compound; symmetry; method; bulk modulus B [GPa]
TiTaBi2; P4mm; r2SCAN+D4; 48
ReB; P-6m2; PBEsol; 368